Cu2(OH)3Cl (Pnma), at 300 K; r²SCAN; anharmonic phonon linewidth as a percentage of phonon frequency (weighted by heat capacity): 2.5
ZnOHF (No. 62), at a temperature of 300 K; r²SCAN; anharmonic phonon linewidth as a percentage of phonon frequency (weighted by heat capacity): 4.2
PrSO$_5$H (No. 14), at a temperature of 300 K; r²SCAN; anharmonic phonon linewidth as a percentage of phonon frequency (weighted by heat capacity): 2.0
CsNa$_2$Be$_6$B$_5$O$_{15}$ (No. 5), at a temperature of 300 K; r²SCAN; anharmonic phonon linewidth as a percentage of phonon frequency (weighted by heat capacity): 3.6
CaN (No. 12), at a temperature of 300 K; r²SCAN; anharmonic phonon linewidth as a percentage of phonon frequency (weighted by heat capacity): 1.7
Pb$_2$BO$_3$F (No. 176), at a temperature of 300 K; r²SCAN; anharmonic phonon linewidth as a percentage of phonon frequency (weighted by heat capacity): 6.1
Tb$_4$Na$_5$Si$_4$O$_{16}$F (No. 82), at a temperature of 300 K; r²SCAN; anharmonic phonon linewidth as a percentage of phonon frequency (weighted by heat capacity): 3.3
suolunite (Ca$_2$Si$_2$O$_5$(OH)$_2$·H$_2$O), at a temperature of 300 K; r²SCAN; anharmonic phonon linewidth as a percentage of phonon frequency (weighted by heat capacity): 3.3
Na$_4$Ga$_3$Ge$_3$O$_{12}$BH$_4$ sodalite, at a temperature of 300 K; r²SCAN; anharmonic phonon linewidth as a percentage of phonon frequency (weighted by heat capacity): 4.5
Sr5(PO4)3Cl (P63/m), at 300 K; r²SCAN; anharmonic phonon linewidth as a percentage of phonon frequency (weighted by heat capacity): 4.3
Na$_2$Mg(SeO$_4$)$_2$·2H$_2$O (No. 2), at a temperature of 300 K; r²SCAN; anharmonic phonon linewidth as a percentage of phonon frequency (weighted by heat capacity): 4.0
Ba(N3)Cl (P21/m), at 300 K; r²SCAN; anharmonic phonon linewidth as a percentage of phonon frequency (weighted by heat capacity): 2.5
K$_2$SmMoO$_8$P (No. 73), at a temperature of 300 K; r²SCAN; anharmonic phonon linewidth as a percentage of phonon frequency (weighted by heat capacity): 5.9
monoclinic libethenite (Cu$_2$PO$_5$H), at a temperature of 300 K; r²SCAN; anharmonic phonon linewidth as a percentage of phonon frequency (weighted by heat capacity): 4.6
RbGaH2 (Pnma), at 300 K; r²SCAN; anharmonic phonon linewidth as a percentage of phonon frequency (weighted by heat capacity): 2.9
MgNa$_2$SiO$_4$ (No. 33), at a temperature of 300 K; r²SCAN; anharmonic phonon linewidth as a percentage of phonon frequency (weighted by heat capacity): 5.7
Na$_2$HPO$_3$ (No. 14), at a temperature of 300 K; r²SCAN; anharmonic phonon linewidth as a percentage of phonon frequency (weighted by heat capacity): 3.3
CuSeO$_4$·H$_2$O (No. 2), at a temperature of 300 K; r²SCAN; anharmonic phonon linewidth as a percentage of phonon frequency (weighted by heat capacity): 3.0
CaSO$_4$ (No. 180), at a temperature of 600 K; r²SCAN; anharmonic phonon linewidth as a percentage of phonon frequency (weighted by heat capacity): 5.6
AgScP2O7 (P21/c), at 300 K; r²SCAN; anharmonic phonon linewidth as a percentage of phonon frequency (weighted by heat capacity): 7.6